Simulation summary

| Crystal | Space group | Case | Method | Remark | Result |
|---|---|---|---|---|---|
| wurtzite GaN co-doped with Ca (16.7% of cation sites) and Zr (16.7% of cation sites) | - | (0001) film at -2% biaxial strain, one quasi-random Ga32Ca8Zr8N48 cell | DFT-r2SCAN | the same calculation in r2SCAN+rVV10 missed its lab check | optical permittivity perpendicular to c 5.88; optical permittivity along c 6.05 |
| a parallel bilayer of GaSe-type AlSe on SnS2 in AbC BccB stacking | - | sites lettered from the bottom, anions in capitals, strained to a common lattice | DFT (LDA) | not checked against measurements | energy relative to AbC AbbA stacking 1.08 meV per unit cell; interlayer spacing between the facing atomic planes 2.988 Å; electrostatic potential step (vacuum above minus below) 153.0 mV; interlayer shear mode of rigid layers 18.1 cm-1; interlayer breathing mode of rigid layers 33.2 cm-1 |
| TiAl₃ | I4/mmm, no. 139 | D022 structure, in shear on (001) along [010], other stresses relaxed | RPBE | the same calculation in r2SCAN missed its lab check | ideal shear strength (first peak of the true stress) 14.1 GPa |
| hydroxylated m-HfO₂(001) slab with 7.6 bridge-bonded OH per nm² of surface | - | surface Hf atom (bonded to 6 O, and to O of the adsorbate; 1.1 Å below the adsorbate-free surface's top heavy atom) beside reacted HCOOH (split into CHO2 (on Hf) and H (on O)), coverage 0.95 per nm² | HSE06 ΔSCF on r2SCAN+rVV10 geometries | its lab check passed, but had no case like this; other products may be lower; less sure for a transition metal in a compound | core-level Hf 4f7/2 binding-energy shift (relative to the substrate's own line) 0.45 eV |